Calculated properties

molybdenum disilicide, (5 3 0)-oriented surface, C11b structure, unreconstructed, vicinal to (110) by LDA on rescaled PBEsol geometries (remark: not checked against measurements) → workfunction 4.71 eV
near-interfacial O_i defect in a SiO2/Si3N4 stack, 1.9 Å into the amorphous SiO2 from interface 1, bonded to 2 Si at charge +2, bonded to 2 Si at charge -2 by DFT-r2SCAN (remark: one site in one model; a metastable level in HSE06; includes a wider rearrangement of the stack; the defect moves or rebonds away from this site; the same calculation in HSE06 missed its lab check) → (0/-1) charge transition level above the VBM of amorphous Si3N4 2.63 eV
gaseous GaH3(OMe2) by PBE0-D3(BJ) → dipole moment 3.95 D, orbital energy of the HOMO -7.64 eV, calculated HOMO-LUMO energy gap 7.26 eV, zero-point energy (ZPE) 269.0 kJ mol⁻¹, absolute entropy at 298 K (standard state) 353 J/(mol K), harmonic frequency of the strongest IR band 755 cm-1
gaseous SbI, name: antimony monoiodide by binary-encounter-Bethe (BEB) theory on Hartree-Fock orbitals with an ωB97M-V threshold (remark: not checked against measurements) → Maxwell-averaged electron ionisation rate coefficient ⟨σv⟩ at Te = 2 eV 1e-15 m³/s, Maxwell-averaged electron ionisation rate coefficient ⟨σv⟩ at Te = 3 eV 5.9e-15 m³/s, Maxwell-averaged electron ionisation rate coefficient ⟨σv⟩ at Te = 5 eV 2.8e-14 m³/s, Maxwell-averaged electron ionisation rate coefficient ⟨σv⟩ at Te = 10 eV 1.1e-13 m³/s
amorphous In-Ga-Zn oxide (In:Ga:Zn = 2:3:1), In atom (neighbours O at 2.10, 2.13, 2.16, 2.21, 2.23 and 2.36 Å; nearest metal Ga at 3.03 Å; 4.51 Å from the defect) at an O vacancy holding one H (charge 0; as H on metal; the missing O was bonded to 2 Ga and 1 Zn; nearest metals Zn at 2.1 Å, In at 2.1 Å, In at 2.5 Å, Ga at 3.2 Å and Ga at 3.6 Å) by DFT-r2SCAN (remark: not checked against measurements; a learned potential made the glass; this method's Ga and In couplings were 30 to 70% too small in two measured radicals; the isotropic part lacks core polarization; this form is never the stable one in HSE06) → A_iso(¹¹⁵In) 89.7 MHz, principal value of A(¹¹⁵In) with the smallest magnitude 88.1 MHz, principal ¹¹⁵In hyperfine coupling constant of intermediate magnitude 88.7 MHz, ¹¹⁵In hyperfine coupling tensor principal component (largest in magnitude) 92.2 MHz
an isolated pair of neutral Se and In atoms, lowest electronic state found, spin-unrestricted by scalar-relativistic r²SCAN → expectation value of the S² operator with the atoms 1.4 Å apart 0.75, expectation value of the S² operator with the atoms 1.5 Å apart 0.75, expectation value of the S² operator with the atoms 1.6 Å apart 0.75, expectation value of the S² operator with the atoms 1.8 Å apart 0.76, expectation value of the S² operator with the atoms 2 Å apart 0.76, expectation value of the S² operator with the atoms 2.2 Å apart 0.76
a-Ga-Zn-O (cation ratio Ga:Zn = 2:1), O atom (bonded to 3 Ga; 3.95 Å from the defect) at interstitial H (charge -1; as a hydroxyl; nearest metals Zn at 2.6 Å, Zn at 2.6 Å, Zn at 2.6 Å, Zn at 2.7 Å and Zn at 2.7 Å) by LAK on r²SCAN geometries (remark: such values missed their lab check; a learned potential made the glass; metals trap two of the electrons, and in HSE06 such forms are almost never as stable as charge +1; includes a lasting rearrangement of the glass) → ¹⁷O C_Q 4.28 MHz
(1,3-cyclohexadiene)(methylcyclopentadienyl)iridium adsorbed on bare Ir(111), coverage 0.98 per nm², intact by r²SCAN+rVV10 (remark: partly dissociated, with a bond stretched by over 18%) → d(Ir_ads–Ir_surf), shortest 2.65 Å, shortest C(adsorbate)-Ir(surface) bond length 2.10 Å, shortest H(adsorbate)-Ir(surface) bond length 1.85 Å, largest change in d(Ir–C) from the free to the adsorbed molecule 1.199 Å, largest change in d(C–H) from the free to the adsorbed molecule 0.096 Å, largest adsorption-induced change in C-C bond length 0.069 Å
H-atom loss on electron ionization of gaseous TeHF (products: TeF⁺ + H + 2 e⁻) by B2GP-PLYP-D3(BJ)//ωB97X-D3(BJ) (remark: not checked against measurements) → thermodynamic threshold energy at 0 K 11.63 eV
gas-phase protolysis Co(tmeda)Cl2 + CH3OH → Co(tmeda)(CH3O)Cl + HCl, tmeda: tetramethylethylenediamine by ωB97M-V//ωB97X-D3(BJ) (remark: this method missed its lab check on transition metals' reaction enthalpies) → molar reaction enthalpy ΔrH at T = 298 K 94.9 kJ mol⁻¹, ΔG_rxn (100 °C, 1 bar) 99.0 kJ mol⁻¹, ΔG_rxn (200 °C, 1 bar) 100.4 kJ mol⁻¹, ΔG_rxn (300 °C, 1 bar) 101.9 kJ mol⁻¹, ΔG_rxn (400 °C, 1 bar) 103.3 kJ mol⁻¹
gas-phase dissociative electron attachment e⁻ + CuCl(vtms) → Cu(vtms)⁻ (as loosely held pieces) + Cl, vtms: vinyltrimethylsilane by PBE0-D3(BJ)//ωB97X-D3(BJ) (remark: not checked against measurements) → thermodynamic threshold energy at 0 K 4.13 eV
polar orthorhombic (Pca21) Hf0.5Zr0.5O2 with Cd on 9.38% of the cation sites and compensating vacancies on 4.69% of the O sites, stress-free, one quasi-random Zr15Hf14Cd3O61 cell, single domain, axis 1 the long one and 3 along the polarization as counted from fluorite by r²SCAN+rVV10 (remark: not checked against measurements; the polar phase is strongly distorted; a more distorted form of the stress-free polar phase is lower) → e31 0.25 C/m², e32 -0.62 C/m², e15 0.47 C/m², e24 1.31 C/m²
zinc-blende boron phosphide, tungsten-for-boron substitution, charge +1, 2 unpaired electrons, no free-carrier scattering, 1e20 defects/cm³ by r²SCAN + T-matrix and Boltzmann transport (remark: this method missed its lab check on dopants that give free carriers; leaves out scattering by the defect's spin or reorientation) → phononic thermal conductivity kph at 200 K 140 W/m·K, phononic thermal conductivity kph at 400 K 89.1 W/m·K, phononic thermal conductivity kph at 600 K 70.0 W/m·K
gaseous PtO, name: platinum monoxide by ωB97M-V//ωB97X-D3(BJ) → O 2p contribution to the orbital occupied by the extra electron at the optimized anion geometry 48 %, Pt 5d contribution to the orbital occupied by the extra electron at the optimized anion geometry 46 %, residual weight of the relaxed anion's extra-electron orbital after projecting out the occupied free-atom shells 6 %, excess-electron orbital RMS radius (optimised anion) 1.5 Å
gas-phase ion-pair dissociation e⁻ + PtBr(CO) → Pt(CO)⁺ + Br⁻ + e⁻ by r²SCAN-D4//ωB97X-D3(BJ) (remark: not checked against measurements) → thermodynamic threshold energy at 0 K 8.81 eV
aqueous Si-N bond rupture in the Si(OSiH3)3-NHSiH3 cluster model of Si oxynitride with HF as the etching species, 3 further explicit waters, etchant at 1 mol/L, associative path by ωB97M-V/SMD//B3LYP-D4 (remark: this method missed its lab check) → Gibbs free energy of the product complex relative to the separated reactants at 25 °C -10.7 kJ mol⁻¹